Computed values

Crystal & Symmetry & Case & Functional & Remark & Result \\
\hline
Ba$_{3}$Hf$_{2}$Se$_{7}$ & No. 139 & - & r2SCAN and r2SCAN+rVV10 & - & frequency of the highest polar LO mode 276 cm^-1 \\
TiGeO$_{3}$ & No. 87 & p-type conduction & HSE06+SOC & - & Seebeck coefficient (1e+18 cm⁻³ doping, 600 K) 643 μV K⁻¹; Seebeck coefficient (1e+19 cm⁻³ doping, 600 K) 446 μV K⁻¹; Seebeck coefficient (1e+20 cm⁻³ doping, 600 K) 260 μV K⁻¹; Seebeck coefficient (1e+21 cm⁻³ doping, 600 K) 132 μV K⁻¹ \\
Ag$_{2}$MgTiS$_{4}$ & No. 82 & temperature: 300 K & r2SCAN & - & frequency ω at which the normalized cumulative κ$_{L}$ reaches 50% 24 cm^-1; frequency ω at which the normalized cumulative κ$_{L}$ reaches 90% 117 cm^-1 \\
Pb7SnTe8 & Fm-3m & - & r2SCAN+rVV10 & - & constant-volume specific heat capacity at 298 K 0.152 J g⁻¹ K⁻¹ \\
Pb$_{2}$Cu$_{3}$O$_{2}$(NO$_{3}$)$_{2}$(SeO$_{3}$)$_{2}$ & No. 36 & - & r2SCAN+rVV10 & without LO-TO splitting & ω$_{max}$(Γ) 1399 cm^-1 \\
Zr$_{4}$CO & No. 30 & - & r2SCAN & - & phonon energy ħω below which 50% of the resistivity ρ(77 K) arises 17 meV \\
AgZn2InS4 & I-42m & - & r2SCAN & - & dimensionless Fröhlich coupling strength for electrons 0.455; polaron binding energy E$_{pol}$ (electron) 17 meV; electron polaron effective mass 0.19 m0; hole Fröhlich parameter α$_{h}$ 0.956; polaron binding energy E$_{p}$ (holes) 37 meV; polaronic hole mass 0.86 m0 \\
hexagonal cesium cadmium bromide & - & - & r2SCAN and r2SCAN+rVV10 & - & frequency of the highest polar LO mode 176 cm^-1 \\